Q: What does ωB97M-V//ωB97X-D3(BJ) give for the gas-phase dissociation AlCl3(thf)⁻ (in loosely held pieces) → AlCl3⁻ + THF (thf: tetrahydrofuran) (remark: not checked against measurements; the ion is at best metastable; a dipole-bound anion wouldn't show in this basis)?
A: The ΔE_diss(0 K) is 0.33 eV.

Q: What does ωB97M-V//ωB97X-D3(BJ) give for the gas-phase dissociation SiH2(NEtMe)⁺ → SiH(NEtMe) + H⁺ (remark: not checked against measurements)?
A: The ΔE_diss(0 K) is 9.37 eV.

Task: estimate the ωB97M-V//ωB97X-D3(BJ) result for the gas-phase fragmentation of SiHCl2Br⁺ to Br⁺ and neutral SiHCl2 (remark: not checked against measurements).
Answer: ΔE_diss(0 K) 4.95 eV

Q: What does ωB97M-V//ωB97X-D3(BJ) give for the gas-phase dissociation Ta(NMe2)2⁺ → Ta(NMe2) + NMe2⁺ (remark: not checked against measurements; a ground state's spin is unsure; spin-contaminated; the ion is taken intact, though it has a lower isomer)?
A: The ΔE_diss(0 K) is 6.92 eV.

Q: What does ωB97M-V//ωB97X-D3(BJ) give for the gas-phase dissociation WF2Cl3⁻ → WF2Cl2⁻ + Cl (remark: not checked against measurements)?
A: The ΔE_diss(0 K) is 3.86 eV.

Q: What does ωB97M-V//ωB97X-D3(BJ) give for the gas-phase reaction NiF⁻ → Ni⁻ + F (remark: not checked against measurements; a ground state's spin is unsure; an electronic state is unsure)?
A: The ΔE_diss(0 K) is 4.86 eV.

Q: What does ωB97M-V//ωB97X-D3(BJ) give for the gas-phase fragmentation [AlH3(AsH3)]⁺ → [AlH3]⁺ + AsH3 (remark: not checked against measurements)?
A: The ΔE_diss(0 K) is 1.65 eV.

Q: What does ωB97M-V//ωB97X-D3(BJ) give for the gas-phase dissociation ZnHI⁻ → ZnI⁻ + H (remark: not checked against measurements)?
A: The ΔE_diss(0 K) is 1.43 eV.

Task: estimate the ωB97M-V//ωB97X-D3(BJ) result for the gas-phase dissociation SeMe(CF3)⁺ → SeMe + CF3⁺ (remark: not checked against measurements).
Answer: ΔE_diss(0 K) 2.48 eV

Task: estimate the ωB97M-V//ωB97X-D3(BJ) result for the gas-phase dissociation Pt(PF3)4⁻ → Pt(PF3)3⁻ + PF3 (remark: not checked against measurements).
Answer: ΔE_diss(0 K) 0.21 eV

Task: estimate the ωB97M-V//ωB97X-D3(BJ) result for Br loss from C2F3Br⁺ to give C2F3⁺ in the gas phase (parent molecule: bromotrifluoroethylene) (remark: not checked against measurements; a ground state's spin is unsure).
Answer: ΔE_diss(0 K) 3.95 eV

Q: What does ωB97M-V//ωB97X-D3(BJ) give for the gas-phase dissociation SnCl2(OiPr)⁺ → SnCl(OiPr)⁺ + Cl (remark: not checked against measurements; the ion is at best metastable)?
A: The ΔE_diss(0 K) is 2.80 eV.

Q: What does ωB97M-V//ωB97X-D3(BJ) give for the gas-phase dissociation (SiMe2OMe)2O⁺ (rearranged) → CH3OSi(CH3)OSi(CH3)2OCH3 + CH3⁺ (parent molecule: 1,3-dimethoxytetramethyldisiloxane) (remark: not checked against measurements)?
A: The ΔE_diss(0 K) is 5.36 eV.

Q: What does ωB97M-V//ωB97X-D3(BJ) give for CoF2⁻(g) → CoF(g) + F⁻(g) (remark: not checked against measurements; a ground state's spin is unsure; spin-contaminated)?
A: The ΔE_diss(0 K) is 3.86 eV.

Task: estimate the ωB97M-V//ωB97X-D3(BJ) result for the gas-phase dissociation BH3(NCMe)⁺ → BH3 + MeCN⁺ (NCMe: acetonitrile) (remark: not checked against measurements).
Answer: ΔE_diss(0 K) 3.92 eV

Q: What does ωB97M-V//ωB97X-D3(BJ) give for the gas-phase dissociation PBr⁻ → P⁻ + Br (remark: not checked against measurements)?
A: The ΔE_diss(0 K) is 3.28 eV.

Task: estimate the ωB97M-V//ωB97X-D3(BJ) result for gas-phase cleavage of Ge(GeH3)Cl3⁺ into GeCl3 and GeH3 with charge retention on GeH3 (remark: not checked against measurements).
Answer: ΔE_diss(0 K) 0.91 eV

Task: estimate the ωB97M-V//ωB97X-D3(BJ) result for the gas-phase dissociation ZrCpMe⁻ → ZrMe⁻ + Cp (remark: not checked against measurements; a ground state's spin is unsure).
Answer: ΔE_diss(0 K) 4.25 eV

Task: estimate the ωB97M-V//ωB97X-D3(BJ) result for the dissociation of rearranged CoCl2Br⁺ into CoCl2⁺ and Br in the gas phase (remark: not checked against measurements).
Answer: ΔE_diss(0 K) 1.74 eV

Task: estimate the ωB97M-V//ωB97X-D3(BJ) result for F loss from CF3CH2CHF2⁺ to give CHF2CH2CF2⁺ in the gas phase (parent molecule: 1,1,1,3,3-pentafluoropropane) (remark: not checked against measurements; the ion is at best metastable).
Answer: ΔE_diss(0 K) 1.34 eV

Q: What does ωB97M-V//ωB97X-D3(BJ) give for the gas-phase dissociation n-C3F7⁺ → C2F5⁺ + CF2 (parent molecule: heptafluoropropyl radical) (remark: not checked against measurements)?
A: The ΔE_diss(0 K) is 2.32 eV.

Task: estimate the ωB97M-V//ωB97X-D3(BJ) result for the gas-phase dissociation LaCl3(NHMe2)⁺ (in loosely held pieces) → LaCl2(NHMe2) + Cl⁺ (remark: not checked against measurements).
Answer: ΔE_diss(0 K) 9.89 eV

Q: What does ωB97M-V//ωB97X-D3(BJ) give for the gas-phase dissociation GaH(NMe2)⁻ → GaH + NMe2⁻ (remark: not checked against measurements)?
A: The ΔE_diss(0 K) is 2.43 eV.

Task: estimate the ωB97M-V//ωB97X-D3(BJ) result for the gas-phase dissociation IrH2F2⁺ (rearranged) → IrHF2 + H⁺ (remark: not checked against measurements).
Answer: ΔE_diss(0 K) 6.56 eV